Calculated properties

CoAs2 (P21/c), C on As's site, site 4e at 0.16 0.13 0.83 / r²SCAN with HSE06 band edges / (0/-1) acceptor level above the valence band 0.01 eV / (0/-1) acceptor level below the conduction band 0.27 eV
monoclinic HfO2, Ta atom occupying a Hf lattice site adjacent to a Ba atom occupying a Hf lattice site / DFT (r2SCAN) (remark: the host may rearrange around Ba_Hf–Ta_Hf(+2); a lower state of Ba_Hf–Ta_Hf(+2) may be missing; the host may rearrange around Ba_Hf–Ta_Hf(+1)) / (+2/+1) double donor level above the valence band -0.08 eV
CaMgSi (calcium magnesium silicide) (Pnma), Si-site vacancy / DD-RSH-CAM (remark: further charges may be stable) / (+2/+1) double donor level above the valence band 0.16 eV / (+2/+1) double donor level below the conduction band 0.05 eV / (+1/0) donor level above the valence band 0.19 eV / (+1/0) donor level below the conduction band 0.01 eV
intermetallic OsGa3 (P4_2/mnm), C atom occupying a Ga lattice site, Wyckoff 4c, x = 0, y = 0.5, z = 0 / hybrid DFT (HSE06) / (+1/0) donor level above the valence band 1.14 eV / (+1/0) donor level below the conduction band 0.01 eV
Zn2TaN3 (zinc tantalum nitride) (Cmc2_1), antisite N on the Zn sublattice / r²SCAN with HSE06 band edges / (+3/+1) transition level above the valence band 0.81 eV / (+3/+1) transition level below the conduction band 2.69 eV / (+1/-1) transition level above the valence band 1.71 eV / (+1/-1) transition level below the conduction band 1.78 eV / (-1/-2) double acceptor level above the valence band 2.48 eV / (-1/-2) double acceptor level below the conduction band 1.02 eV
Cu2TiTe3 (C2/m), interstitial Ti / r²SCAN with HSE06 band edges (remark: further charges may be stable) / (+2/+1) double donor level above the valence band 0.12 eV / (+2/+1) double donor level below the conduction band 0.27 eV / (+1/0) donor level above the valence band 0.26 eV / (+1/0) donor level below the conduction band 0.14 eV
CdZn2S3 (cadmium zinc sulfide) (Cc), In atom occupying a Cd lattice site / hybrid DFT (HSE06) (remark: further charges may be stable) / (+1/0) donor level above the valence band 2.79 eV / (+1/0) donor level below the conduction band 0.03 eV
B1 BaSe, H interstitial defect / hybrid DFT (HSE06) / (+1/-1) transition level above the valence band 1.75 eV / (+1/-1) transition level below the conduction band 1.06 eV
ordered Ga0.75Al0.25P (I-42m), Ga-site vacancy, 4d site at (0, 0.5, 0.25) / r²SCAN with HSE06 band edges / (+3/+1) transition level above the valence band 0.47 eV / (+3/+1) transition level below the conduction band 1.82 eV / (+1/-2) transition level above the valence band 1.00 eV / (+1/-2) transition level below the conduction band 1.29 eV / (-2/-3) triple acceptor level above the valence band 1.55 eV / (-2/-3) triple acceptor level below the conduction band 0.74 eV
LiGeBO4 (I-4), Be atom occupying a B lattice site / hybrid DFT (HSE06) / (0/-1) acceptor level above the valence band 1.54 eV / (0/-1) acceptor level below the conduction band 5.25 eV
SnS2 (tin sulfide) (R-3m), O atom occupying a S lattice site, Wyckoff 6c, x = 0, y = 0, z = 0.14 / r²SCAN+rVV10 with HSE06 band edges / (+1/0) donor level above the valence band 0.02 eV / (+1/0) donor level below the conduction band 2.25 eV
BaYCuTe2Se (Cmcm), Mg atom occupying an Y lattice site / hybrid DFT (HSE06) / (0/-1) acceptor level above the valence band 0.03 eV / (0/-1) acceptor level below the conduction band 1.24 eV